Calculated properties

At the LDA level, Au (gold) (Fm-3m) (biaxial ε∥ = +1.5%, (111) plane) (remark: doubtful) shows a ΔE vs. the undeformed cell of 3.407 meV per atom.
At the PBEsol+D3 level, Cs2Rb2HgSb2 (R-3m) (+2% biaxial strain in the (0001) plane, other dimensions held) shows an electron band mass of 0.27 m_0.
At the GGA-PBEsol level, ordered La3In0.5Ga0.5 (P-6m2) (external pressure of 1 GPa) shows a DOS within ~0.2 eV of EF of 1.202 states/eV per atom.
According to PBEsol+DMFT, Ni4Pt2FeMn (P-4m2) has a largest screened d-shell local moment in the paramagnetic phase of 3.635 μB and an instantaneous d-shell moment (maximum over sites) of 3.787 μB.